Crystal; Symmetry; System; Theory; Remark; Result
Cu (copper); Fm-3m, #225; solute element Ru at the (100)-oriented free surface, (9 -1 1) vicinal without reconstruction, 11.4 Å wide terraces separated by steps running along [011], Ru–Ru spacing 7.6 Å parallel to the steps; r2SCAN+rVV10 on rescaled PBEsol geometries; "not checked against measurements; a single point with large forces left, so relaxing it would change the energy; relaxed with another moment than this method's"; "energetic preference for the best step site over the best terrace site (positive for accumulation at steps) 0.33 eV; ΔE_step per unit step length (Ru, terrace → step) -44 meV/Å; log10 enrichment factor of the preferred step site over the preferred terrace site from dilute-limit Boltzmann statistics at 25 °C 5.6; log10 enrichment factor of the preferred step site over the preferred terrace site from dilute-limit Boltzmann statistics at 200 °C 3.5; log10 enrichment factor of the preferred step site over the preferred terrace site from dilute-limit Boltzmann statistics at 400 °C 2.5"
Pt (platinum); Fm-3m, #225; atomic S_ads on the (111) face, close-packed B step (triangular riser) of the non-reconstructed (332) vicinal face, 12.8 Å terrace width, S line density 1 per 8.3 Å of step; r2SCAN+rVV10 on rescaled PBEsol geometries; not checked against measurements; "energetic preference for the best step site over the best terrace site (positive for accumulation at steps) 0.13 eV; ΔE_step per unit step length (S, terrace → step) -15 meV/Å; log10 enrichment factor of the preferred step site over the preferred terrace site from dilute-limit Boltzmann statistics at 25 °C 2.1; log10 enrichment factor of the preferred step site over the preferred terrace site from dilute-limit Boltzmann statistics at 200 °C 1.4; log10 enrichment factor of the preferred step site over the preferred terrace site from dilute-limit Boltzmann statistics at 400 °C 1.0"
Ru (ruthenium); P6_3/mmc, #194; atomic C_ads on the (0001) face, A step (close-packed, square microfacet) of the unreconstructed stepped (01-19) surface, 10.5 Å mean terrace width, A/B steps alternating, 1 C every 8.1 Å along the step; r2SCAN+rVV10 on rescaled PBEsol geometries; not checked against measurements; "energetic preference for the best step site over the best terrace site (positive for accumulation at steps) 0.07 eV; ΔE_step per unit step length (C, terrace → step) -9 meV/Å; log10 enrichment factor of the preferred step site over the preferred terrace site from dilute-limit Boltzmann statistics at 25 °C 1.2; log10 enrichment factor of the preferred step site over the preferred terrace site from dilute-limit Boltzmann statistics at 200 °C 0.8; log10 enrichment factor of the preferred step site over the preferred terrace site from dilute-limit Boltzmann statistics at 400 °C 0.5"
Mo; Im-3m; solute Ru on the (110) surface, unreconstructed, with the step along [1-11], on the vicinal (5 4 -1) surface with terraces 11.5 Å wide, one Ru per 8.1 Å of step; DFT-PBEsol; not checked against measurements; "energetic preference for the best step site over the best terrace site (positive for accumulation at steps) 0.18 eV; ΔE_step per unit step length (Ru, terrace → step) -22 meV/Å; log10 enrichment factor of the preferred step site over the preferred terrace site from dilute-limit Boltzmann statistics at 25 °C 3.0; log10 enrichment factor of the preferred step site over the preferred terrace site from dilute-limit Boltzmann statistics at 200 °C 1.9; log10 enrichment factor of the preferred step site over the preferred terrace site from dilute-limit Boltzmann statistics at 400 °C 1.3"
Pd (palladium); Fm-3m, #225; solute element In at the (111)-oriented free surface, close-packed A step (square microfacet), unreconstructed vicinal (557) surface, terrace width 13.4 Å, one In per 8.2 Å of step length; DFT-PBEsol; "not checked against measurements; the binding is too near zero to tell its sign"; "energetic preference for the best step site over the best terrace site (positive for accumulation at steps) 0.03 eV; ΔE_step per unit step length (In, terrace → step) -4 meV/Å; log10 enrichment factor of the preferred step site over the preferred terrace site from dilute-limit Boltzmann statistics at 25 °C 0.5; log10 enrichment factor of the preferred step site over the preferred terrace site from dilute-limit Boltzmann statistics at 200 °C 0.3; log10 enrichment factor of the preferred step site over the preferred terrace site from dilute-limit Boltzmann statistics at 400 °C 0.2"
Ni (nickel); Fm-3m, #225; solute element Cd at the (111)-oriented free surface, close-packed B step (triangular riser) of the non-reconstructed (332) vicinal face, 11.3 Å terrace width, Cd line density 1 per 7.3 Å of step; r2SCAN+rVV10 on rescaled PBEsol geometries; not checked against measurements; "energetic preference for the best step site over the best terrace site (positive for accumulation at steps) 0.40 eV; ΔE_step per unit step length (Cd, terrace → step) -55 meV/Å; log10 enrichment factor of the preferred step site over the preferred terrace site from dilute-limit Boltzmann statistics at 25 °C 6.8; log10 enrichment factor of the preferred step site over the preferred terrace site from dilute-limit Boltzmann statistics at 200 °C 4.3; log10 enrichment factor of the preferred step site over the preferred terrace site from dilute-limit Boltzmann statistics at 400 °C 3.0"
Rh (rhodium); Fm-3m, #225; atomic O_ads on the (111) face, close-packed B step (triangular riser) of the non-reconstructed (332) vicinal face, 12.3 Å terrace width, O line density 1 per 8.0 Å of step; DFT-PBEsol; not checked against measurements; "energetic preference for the best step site over the best terrace site (positive for accumulation at steps) 0.18 eV; ΔE_step per unit step length (O, terrace → step) -23 meV/Å; log10 enrichment factor of the preferred step site over the preferred terrace site from dilute-limit Boltzmann statistics at 25 °C 3.1; log10 enrichment factor of the preferred step site over the preferred terrace site from dilute-limit Boltzmann statistics at 200 °C 2.0; log10 enrichment factor of the preferred step site over the preferred terrace site from dilute-limit Boltzmann statistics at 400 °C 1.4"
Ag; Fm-3m; adsorbed atomic Cl on the (111) surface, unreconstructed, with the A step (close-packed, with a square microfacet), on the vicinal (557) surface with terraces 14.1 Å wide, one Cl per 8.6 Å of step; DFT-PBEsol; not checked against measurements; "energetic preference for the best step site over the best terrace site (positive for accumulation at steps) 0.16 eV; ΔE_step per unit step length (Cl, terrace → step) -19 meV/Å; log10 enrichment factor of the preferred step site over the preferred terrace site from dilute-limit Boltzmann statistics at 25 °C 2.7; log10 enrichment factor of the preferred step site over the preferred terrace site from dilute-limit Boltzmann statistics at 200 °C 1.7; log10 enrichment factor of the preferred step site over the preferred terrace site from dilute-limit Boltzmann statistics at 400 °C 1.2"